strontium pernitride (SrN2) in I4/mmm by DFT (r2SCAN) -> average volume per atom 15.4 Å3/atom
BiAgF4 in P4/mmm by r²SCAN0 -> average volume per atom 15.0 Å3/atom